DFT results

monoclinic HfW2N3 [P2/m] | SCAN (remark: doubtful: it includes the strain energy of another functional's geometry) | formation energy from the elements: -0.5 eV per atom
elpasolite Cs2LiLaBr6 [Fm-3m] | PBE | formation energy from the elements: -2.0 eV per atom
tetragonal WTeO6 [P4mm] | revTPSS (remark: doubtful: it includes the strain energy of another functional's geometry) | formation energy from the elements: -1.3 eV per atom
monoclinic Pr2CrNiO6 [P2_1/c] | PBE+U | formation energy from the elements: -2.8 eV per atom
L21-TiNi2Al | PBE | formation energy from the elements: -0.6 eV per atom
trigonal Ba5V4O15 [P-3m1] | PBE+U | formation energy from the elements: -2.9 eV per atom
trigonal Sn3Si3CGe5 [P3m1] | optB88-vdW | formation energy from the elements: 0.3 eV per atom
tetragonal Y3V3Tl2C2 [P-4m2] | PBE (remark: doubtful) | formation energy from the elements: -0.1 eV per atom
hexagonal TaSnS2 [P6_3/mmc] | r2SCAN | formation energy from the elements: -1.0 eV per atom
trigonal ordered Sn0.25Ge0.25Si0.5O2 [P3m1] | SCAN (remark: doubtful: it includes the strain energy of another functional's geometry) | formation energy from the elements: -2.2 eV per atom
ZrSi5C5Sn [P3m1] | rSCAN (remark: doubtful: it includes the strain energy of another functional's geometry) | formation energy from the elements: 0.1 eV per atom
rhombohedral NaBiHf2O6 [R3] | MACE-MPA-0 (machine-learned potential) | formation energy from the elements: -2.8 eV per atom
W3Ru2Si10 [C2/m] | r2SCAN | formation energy from the elements: -0.3 eV per atom
rhombohedral ordered ZnS0.8Se0.2 [R3m] | MACE-MPA-0 (machine-learned potential) | formation energy from the elements: -0.8 eV per atom
triclinic TaNbSe5 [P1] | PBE (remark: doubtful: it includes the strain energy of another functional's geometry) | formation energy from the elements: -0.5 eV per atom
WAs2 [I4/mmm] | PBE+D3(BJ) | formation energy from the elements: 0.2 eV per atom